First-principles data

r2SCAN+D3(BJ) gives a sheet of Nb2AgF12 (P-1) (1 layer) a cleavage energy of 0.22 J/m^2.
MACE-MPA-0 (machine-learned potential) predicts that Al6Cu2CoRu (P3m1, No. 156) has a B0 of 132 GPa.
PET-OMat-S (machine-learned potential) gives a neutral Al vacancy (site 3 of 3) in Ba2Ag3InAl4 (P-4m2) (30-atom cell, from the pure elements) a formation energy E_f of 0.47 eV.
DFT-PBEsol predicts that the (001) MnMo2V6 surface (C2/m, No. 12) (film thickness 6.3 Å) has a DOS near EF (about ±0.2 eV) of 1.179 states/eV per atom.
optB88-vdW predicts that a Si substitutional on Ga (SiGa) (site 3 of 4) in Ga4InN5 (Cm, No. 8) (on 1 of 12 sublattice sites) (remark: doubtful: it includes the strain energy of another functional's geometry) has a ΔE_sub of -0.40 eV.
EAM (force field) predicts that Al5WTi6 (Cmmm, No. 65) (remark: doubtful: it relaxed to a cell whose proportions differ from the given one's by over 8%; without LO-TO splitting) has a top zone-centre optical mode of 283 cm⁻¹.
r2SCAN+rVV10 predicts that the (100) PdRh3 surface (I4/mmm, No. 139) (film thickness 7.6 Å) has a workfunction of 5.22 eV.
DFT-HSE06 gives a (11-20) film of Sr2AsI (about 9 Å thick (on the ordered crystal's own axes)) a calculated minimum direct band gap of 1.710 eV.
DFT-r2SCAN gives a neutral Sc-on-In antisite (site 3 of 3) in Sc5In3N8 (Cmmm) (32-atom cell) an average nearest-neighbor outward relaxation at the defect site of -0.048 Å and a maximum atomic displacement in the host lattice of 0.079 Å.
DFT-PBEsol gives a neutral Mn antisite on the Mg site (MnMg) in MnMgLi2F6 (R3, No. 146) (vs. pure elements, 40 atoms/cell) a formation energy E_f of 3.97 eV.
PET-OMAD-S (machine-learned potential) gives a neutral vacant In site (VIn) (site 1 of 2) in AlIn3Y12 (P4/mmm, No. 123) (vs. pure elements, 32 atoms/cell) a formation energy E_f of 3.21 eV.
DFT-PBEsol predicts that PtTiSO3 (Cm, No. 8) has a volume of 12.4 A^3/atom.
DFT-PBEsol gives a neutral Al antisite on the Rh site (AlRh) in Al4Co3Rh (P4/mmm, No. 123) (supercell of 32 atoms) a max. atomic spin moment ms of 0.224 μ_B.
PET-OMAD-S (machine-learned potential) predicts that Li2SiSe3 (Cmc2_1, No. 36) has a B0 of 31 GPa.
HISS predicts that SnAgFrCl2F4 (C2, No. 5) has an average electron effective mass of 0.55 m_e.
DFT-HSE06 gives the (001) Fr5HF4 surface (I4/m, No. 87) (film thickness 6.1 Å) a CBM depth below vacuum of 0.60 eV.